{"compound": "reaction Co(iPr-amd)2* → Co(CH3CH(CH3)NC(CH2)NCH(CH3)CH3)(iPr-amd)* + H* on Si-terminated CoSi2(111) precovered with 16.1 Si per nm²", "system": "1.49 nm² cell, iPr-amd: N,N'-diisopropylacetamidinate", "method": "rev-vdW-DF2", "remark": "this method missed its lab check on clean surfaces' barriers; the clean surface was searched harder than the layer; it binds differently on the clean surface", "energy of the transition state less that on the clean surface, both relative to the gas [eV]": 1.42}
{"compound": "clean W(110)", "system": "ordered monolayer of the carboxylic acid C12H24O3 (R-COOH → RCOO* + ½ H2, R = 11-hydroxyundecyl), 4.72 × 10¹⁴ molecules/cm², 1 per cell", "method": "optB88-vdW on rev-vdW-DF2 geometries", "remark": "this kind of calculation missed its lab check; such changes were mostly too negative; noisy by about 0.05 eV; a carboxylate has bent over, and binds through its carbon too", "change in work function on coating [eV]": -0.53}
{"compound": "beta-Ga2O3", "space_group": "C2/m", "system": "C on O's site, threefold (two tetrahedral Ga neighbors) O site, charge -1, 1 unpaired electron, no free-carrier scattering, 1e20 defects/cm³, 300 K, relaxation-time approximation", "method": "r2SCAN + T-matrix and Boltzmann transport", "remark": "this method missed its lab check on dopants that give free carriers; the defect's scattering is probably a little low; leaves out scattering by the defect's spin or reorientation", "phonon frequency (below which 50% of the heat is carried) [THz]": 2.2, "phonon mean free path (below which 50% of the heat is carried) [nm]": 84}
{"compound": "(2×1)-reconstructed Si0.5Ge0.5(100) surface with every dimer atom capped by a single Cl", "system": "one impact of a neutral 35 eV Ar atom, normal incidence (polar angle 0°), impact parameter 0.1 Å to the highest atom (Cl), 0.10 Å to Cl 2.0 Å above the top and 0.75 Å to Ge at the top, slab temperature 0 K", "method": "r2SCAN molecular dynamics", "remark": "not checked against measurements; one trajectory, not a mean", "kinetic energy of the reflected Ar [eV]": 1.54, "share of its energy that the reflected Ar keeps [%]": 4.4, "exit angle of the reflected Ar (from the normal) [degrees]": 34, "scattering angle of the reflected Ar (from its incident direction) [degrees]": 146}